Q: What does r²SCAN give for an In atom (bonded to 5 O; 3.92 Å from the defect) at interstitial H (charge -1; as H on metal; nearest metals Zn at 1.6 Å, Zn at 1.8 Å, Ga at 2.6 Å, Zn at 2.7 Å and In at 3.2 Å) in InGaZnO₄ (amorphous) (remark: such values missed their lab check, which had only other elements; a learned potential made the glass; usually not the lowest form at this charge; the sign means little, as η is near 1)?
A: The nuclear quadrupole interaction constant C_Q(¹¹⁵In) is 154 MHz and the EFG asymmetry parameter η is 0.94.

Task: estimate the DD-r2SCAN result for a Bi-on-In substitution (BiIn) in bixbyite diindium trioxide (space group Ia3̄) (in its lowest form at each charge) (remark: not checked against measurements).
Answer: defect relaxation volume in charge state +1 at E_F = E_VBM 6.1 Å3 and defect relaxation volume in charge state +1 at E_F = E_CBM 11.8 Å3

Q: What does PBEsol ΔSCF on r2SCAN+rVV10 geometries give for an N atom (in C5H15N2Si; bonded to 2 C and Si; accepting an H bond from O) of the adsorbed product of the step O-H* + SiMe2(NMe2)2 → O-SiMe(NMe2)2* + CH4 on α-cristobalite SiO₂(101) with 4.9 Q³ silanols/nm² (coverage 0.61 per nm²) (remark: not checked against measurements; the product may have lower forms)?
A: The N 1s photoemission peak shift on the binding-energy scale, taking N coordinated to 2 C and one Si in vapor-phase SiMe2(NMe2)2 as zero is 0.77 eV.

Task: estimate the r²SCAN result for a Zn atom (neighbours O at 1.96, 2.01, 2.16 and 2.20 Å; H at 1.73 Å; nearest metal Ga at 3.09 Å; 1.73 Å from the defect) at an O vacancy holding one H (charge 0; as H on metal; the missing O was bonded to 1 Ga and 2 Zn; nearest metals Ga at 1.7 Å, Zn at 1.8 Å, Zn at 2.2 Å, Zn at 2.6 Å and Ga at 3.2 Å) in In-Ga-Zn oxide (amorphous, 1:3:6 metal atomic ratio) (remark: not checked against measurements; a learned potential made the glass; the isotropic part lacks core polarization; this form is never the stable one in HSE06).
Answer: contact hyperfine coupling to the Zn-67 nucleus 38.7 MHz, smallest-magnitude ⁶⁷Zn A-tensor principal component 33.4 MHz, zinc-67 principal hyperfine parameter A of intermediate magnitude 35.2 MHz and principal value of A(⁶⁷Zn) with the largest magnitude 47.5 MHz

Task: estimate the LAK on r2SCAN geometries result for an O atom (neighbours Zn at 1.98 Å (which has 4 O), Zn at 1.99 Å (4 O), In at 2.19 Å (5 O), In at 2.40 Å (6 O); 2.53 Å from the defect) at interstitial H (charge -1; as H on metal; nearest metals In at 1.8 Å, In at 2.0 Å, Zn at 3.0 Å, Zn at 3.0 Å and Zn at 3.2 Å) in In-Ga-Zn oxide (amorphous, 1:1:4 metal atomic ratio) (remark: such values missed their lab check; a learned potential made the glass; usually not the lowest form at this charge; includes a lasting rearrangement of the glass; the sign means little, as η is near 1).
Answer: ¹⁷O quadrupole coupling C_Q (eQV_zz/h) 2.45 MHz and EFG asymmetry parameter η 0.93

Q: What does rev-vdW-DF2 give for the band of the Hf-O stretch of O bonded to C and Hf (mixed with the motion of the slab's own bonds; one mode per cell) at the reacting site after the step O-H* + Hf(OMe)4 → O-Hf(OMe)3* + MeOH on hydroxylated (0001) surface of α-Al₂O₃ at a bridging OH coverage of 15.3 nm⁻² (1.4 nm² cell) (remark: such values missed their lab check in r2SCAN+rVV10; the product may have lower forms; less sure, as it couples to atoms that were held)?
A: The vibrational frequency in the harmonic approximation is 438 1/cm.

Task: estimate the HSE06+rVV10 on r2SCAN+rVV10 geometries result for one Pt atom on free-standing graphene with a four-atom hole (one C and its three neighbours) whose 6 rim atoms each carry one H (remark: the same calculation in r2SCAN+rVV10 missed its lab check; an electronic state is unsure).
Answer: relative energy of the permeation transition state (reference: isolated atom) -2.22 eV and relative energy of the pass-through transition state (zero: adatom on pristine sheet) -0.62 eV

Task: estimate the rev-vdW-DF2 result for the reaction cyclo[C(CH2CH3)(O)CCHCHCH]* → cyclo[C(CH2CH3)(O)CCCHCH]* + H* on Ru(10-15) (remark: not checked against measurements).
Answer: ΔE_r (each adsorbed species calculated separately) -0.21 eV

Task: estimate the PBEsol on r2SCAN+rVV10 geometries result for the TiN/o-Hf₀.₅Zr₀.₅O₂/TiN stack in short circuit ((001)-oriented Pca2_1 film, Ti-terminated (111) electrodes) (8 cation planes thick, ordered alloy, rock-salt TiN strained to fit the film, abrupt single-domain model, polarization counted from cubic fluorite, with Ti in place of all the outermost cations at its top interface, polarized away from the top interface) (remark: not checked against measurements; the film became distorted at an interface).
Answer: out-of-plane electric field E_film (negative if opposed to the polarization P) -4.1 MV/cm

Task: estimate the PBEsol + Landauer transport result for the (221)[11̄0] symmetric tilt GB in C11b-structure MoSi₂ (remark: the same calculation in r2SCAN missed its lab check on pure metals' clean boundaries; sensitive to the cell, as the crystal has few channels).
Answer: AR 23.9 fΩ m², electron reflection coefficient R (mean) 75.1 % and Landauer conductance per unit cross-sectional area 0.03145 ×10¹⁵ S/m²

Q: What does r2SCAN molecular dynamics give for the recoil ejection of Cl from the surface of Si0.5Ge0.5(100)-(2×1), with one H on each dimer atom, then modified (H replaced by Cl: 6.5 per nm²) (kick along the outward normal to the Cl atom, which has 1 Cl-Ge bond to the surface and is outermost, 1.22 nm² cell at 0 K, one trajectory after a recoil of 4.014 eV)?
A: The local magnetic moment in the atomic spheres of the Cl at 13.19 fs is 0.00 μB, the local magnetic moment in the atomic spheres of the Cl at 25.17 fs is 0.00 μB, the local magnetic moment in the atomic spheres of the Cl at 43.24 fs is 0.00 μB, the local magnetic moment in the atomic spheres of the Cl at 66.26 fs is 0.44 μB and the local magnetic moment in the atomic spheres of the Cl at 94.08 fs is 0.50 μB.

Q: What does LC-ωPBE-D3(BJ)/SMD//B3LYP-D4 give for Si–N bond cleavage in Si(CH₃)(OH)₂-NHSiH₃ (a cluster model of SiCN) by HF₂⁻ in aqueous solution (3 further explicit waters, etchant at 1 mol/L, associative path) (remark: this method missed its lab check)?
A: The relative Gibbs energy of the pre-reactive complex (25 °C, separated reactants as zero) is 20.3 kJ mol⁻¹, the Gibbs free energy change at 25 °C from the separated reactants to transition state 1 (Si-F bond-forming step) is 66.3 kJ mol⁻¹, the ΔG(INT) vs. separated reactants (adduct, 25 °C) is 17.6 kJ mol⁻¹ and the Gibbs free energy of the product complex relative to the separated reactants at 25 °C is -13.1 kJ mol⁻¹.

Task: estimate the r2SCAN on r2SCAN+rVV10 geometries result for a Mo atom (in ClMoO2; bonded to 2 O and Cl, and to 3 O of the surface) of the adsorbed product of the step O-H* + MoO2Cl2 → O-MoO2Cl* + HCl on hydroxyl-covered monoclinic ZrO₂(001) with a bridging OH density of 7.5 × 10¹⁴ cm⁻² (coverage 0.93 per nm²) (remark: the product may have lower forms; less sure, as electrons probably drifted into a level that the hole pulls down).
Answer: net Bader charge of the core-ionized molybdenum atom, core-hole charge included 2.37 e and core-hole-induced increase in the adsorbate's Bader electron count (overestimates CT) 0.58

Task: estimate the r2SCAN ΔSCF on r2SCAN+rVV10 geometries result for a Cl atom (bonded to Zr; one of 4 alike) of intact adsorbed ZrCl4 on Si(100)-(2×1), with one OH and one H on each dimer, and every OH on the same side of the row (coverage 0.85 per nm²) (remark: its lab check passed, but had no case like this).
Answer: Cl 2p3/2 core-level binding energy (CLBE, from the surface's pre-adsorption vacuum level, aligned to one measured peak) 202.73 eV

Q: What does r2SCAN on r2SCAN+rVV10 geometries give for titanium substituted on the hafnium site at the 180° domain wall on (010) in ferroelectric Pca2_1 Hf₀.₅Zr₀.₅O₂ (with the tetragonal pattern reversed and the polar layers in register, which is locally Pbca, cations ordered in planes that alternate along c, charge 0, defect at (0, 0, 0) of the non-polar parent's cell, one defect per 53 Å² of wall, wall moving with oxygen crossing the cation plane) (remark: not checked against measurements)?
A: The energy barrier for the DW to step through the point defect, easy direction of motion is 0.684 eV, the activation energy for the domain wall to step through the defect (harder direction) is 0.688 eV, the highest overall energy barrier for domain-wall motion past the defect in the easier direction is 0.823 eV, the highest overall energy barrier for domain-wall motion past the defect in the harder direction is 0.824 eV and the domain-wall motion barrier without the defect, for the same wall area is 0.774 eV.

Task: estimate the PW6B95-D3(BJ)//ωB97X-D3(BJ) result for the insertion channel of the gas-phase SiH₂ + Ta(CH₃)₃Cl₂ reaction leading to Ta(SiH₂CH₃)(CH₃)₂Cl₂ (remark: the same calculation in ωB97M-V missed its lab check on transition metals' reaction enthalpies).
Answer: enthalpy change of the reaction at 298 K -236.8 kJ mol⁻¹

Q: What does binary-encounter-Bethe (BEB) theory on Hartree-Fock orbitals with an ωB97M-V threshold give for gaseous ScCl3(NH3) (name: amminetrichloroscandium) (remark: not checked against measurements; Hartree-Fock's electronic state may differ from DFT's)?
A: The total ionization cross section at an incident electron energy of 12 eV is 0.123 Å², the total ionization cross section at an incident electron energy of 15 eV is 2.11 Å², the total ionization cross section at an incident electron energy of 20 eV is 5.82 Å², the total ionization cross section at an incident electron energy of 30 eV is 10.7 Å², the total ionization cross section at an incident electron energy of 50 eV is 14.5 Å² and the total ionization cross section at an incident electron energy of 70 eV is 15.2 Å².

Task: estimate the GGA-PBEsol result for Pd segregated to the Σ3(110) twist grain boundary of bcc Mo (one solute atom per 0.84 nm²) (remark: the same calculation in r2SCAN missed its lab check).
Answer: segregation energy at the most stable site, relative to a substitutional site in bulk Mo (negative = favorable segregation) -0.44 eV

Task: estimate the ωB97M-V//ωB97X-D3(BJ) result for the gas-phase dissociative ionization e⁻ + EtSH → CH3CHSH + H⁺ + 2 e⁻ (parent molecule: ethanethiol) (remark: not checked against measurements).
Answer: E_th (thermochemical, 0 K) 17.40 eV

Q: What does r2SCAN+rVV10 give for a W-on-In substitution (WIn) in In₃AlAs₄ (space group P4̄3m) (an ordered alloy)?
A: The d_NN(W–As) at q = +2 is 2.44 angstrom, the tungsten displacement from the lattice site in the +2 charge state is 0.01 angstrom, the d_NN(W–As) at q = +1 is 2.47 angstrom and the tungsten displacement from the lattice site in the +1 charge state is 0.01 angstrom.

Q: What does r2SCAN on r2SCAN+rVV10 geometries give for a Mo atom (in ClMoO2; bonded to 2 O and Cl, and to 2 O of the surface) of the adsorbed product of the step O-H* + MoO2Cl2 → O-MoO2Cl* + HCl on hydroxylated monoclinic HfO2(-111), with 2.3 terminal OH and 2.3 bridging OH per nm² (coverage 0.76 per nm²) (remark: the product may have lower forms)?
A: The Mo Bader charge (ground state) is 2.63 e.

Task: estimate the CCSD(T)//ωB97X-D3(BJ) result for the gas-phase reaction e + C₂F₃Br → CF₂⁺ + CFBr + 2e (parent molecule: bromotrifluoroethylene).
Answer: E_th (thermochemical, 0 K) 14.91 eV

Q: What does ωB97M-V//ωB97X-D3(BJ) give for the gas-phase dissociation InMe2(NEtMe)⁻ → InMe(NEtMe) + CH3⁻ (remark: not checked against measurements)?
A: The dissociation energy at 0 K is 3.02 eV.

Q: What does r2SCAN+rVV10 give for Sr-substituted wurtzite Zn₀.₆₇Mg₀.₃₃O (4.17% cation-site substitution) (stress-free, one quasi-random Zn30Mg16Sr2O48 cell, single domain)?
A: The clamped-ion piezoelectric coefficient e33 is -0.47 C/m2, the ionic contribution to the piezoelectric coefficient e33 is 1.98 C/m2 and the frozen-ion elastic constant C33 is 280 GPa.